First-principles data

formula & symmetry & method & bulk modulus [GPa] \\
\hline
TiW3Si8 & Pmmm & DFT-PBEsol & 209 \\
TaSi2C3 & Imm2 & PET-OMat-S (machine-learned potential) & 196 \\
W6MoRh & Cmmm & hybrid DFT (HSE06) & 315 \\
LaSc2In3 & P4/mmm & vdW-DF3-opt1 & 66 \\
LiNiH3 & Pm-3m & PET-OMat-S (machine-learned potential) & 95 \\
CuGaGe & F-43m & hybrid DFT (HSE06) & 86 \\
TiRuGe & P-62m & DFT-PBEsol & 203 \\
CsBaCO3F & P-6m2 & vdW-DF2 & 39 \\
Ir2Si & Fm-3m & DFT-PBEsol & 278 \\
TiMoN2 & Pmmn & DFT-PBEsol & 337 \\
BeCd3Te3Se & R3m & BEEF-vdW & 39 \\
Ti3Te4 & R-3m & rVV10 & 35 \\
ordered Zn0.5Cd0.25Hg0.25S0.75Se0.25 & Amm2 & MACE-MPA-0 (machine-learned potential) & 55 \\
antiperovskite Co3CuN & - & hybrid DFT (HSE06) & 193 \\
Ag2CdSiS4 & I-42m & HISS & 64 \\
CuIn3N2S2 & P-4m2 & HSE12s & 101 \\
HfNb2Al & P4/mmm & PET-OMAD-S (machine-learned potential) & 124 \\
Ga3B2P5 & Imm2 & PET-MAD-S 1.6+D3(BJ) (machine-learned potential) & 110 \\
ZrSnO4 & P21/c & PET-OMAD-S (machine-learned potential) & 192 \\
Ba2AuO2I & R-3m & PET-OMAD-S (machine-learned potential) & 39 \\
ZrNbSb & I4/mmm & DFT-PBEsol & 139 \\
Ba2CoSi & R3m & DFT-PBEsol & 20 \\
BaIn5 & P6/mmm & PET-OMat-S (machine-learned potential) & 31 \\
Ba2SeH2 & I4/mmm & HISS & 38 \\